We ran r2SCAN, harmonic on KSrAs [P6_3/mmc, No. 194] (element: Sr) and found that its 1D u_rms(Sr) at 298 K (r2SCAN) is 0.131 Å.